First-principles data

hybrid DFT (HSE06) run on NaPaN2 [R-3m] finished: computed band gap E_g = 3.49 eV
vdW-DF3-opt2 run on baddeleyite-type scandium oxyfluoride finished: formation energy = -3.97 eV/atom
r²SCAN+rVV10 run on Cu2ZrOI4 [Immm] finished: density ρ = 5.54 g/cm3, energy above the lowest-energy combination of other phases = 103 meV/atom, E_coh = 3.90 eV/atom
a learned potential, harmonic, on a structure that the potential relaxed and DFT didn't run on Ca2VO3N [I4mm] finished: frequency of the softest zone-centre optic mode with a machine-learning interatomic potential (negative when imaginary) = 26 cm-1, highest Γ-point phonon frequency without LO-TO splitting (machine-learning potential) = 888 cm-1, minimum phonon frequency over cell-doubling q-points with a machine-learned interatomic potential (negative values denote imaginary frequencies) = -151 cm-1, frequency of the most unstable phonon mode with a machine-learned interatomic potential (negative, or 0 if all modes are stable) = -151 cm-1, phonon ω_max (MLIP) = 939 cm-1
DFT (r2SCAN) run on TiSiS [P4/nmm] finished: computed band gap E_g = 0.00 eV
r²SCAN+rVV10 run on AgBI4 [I-4] finished: formation energy = -0.13 eV/atom
vdW-DF3-opt2 run on ZrP2O6 [R-3] finished: magnetic moment per atom = 0.00 Bohr magnetons per atom
DFT (r2SCAN) run on Ag2HF3 [P-1] finished: volume = 12.6 A^3/atom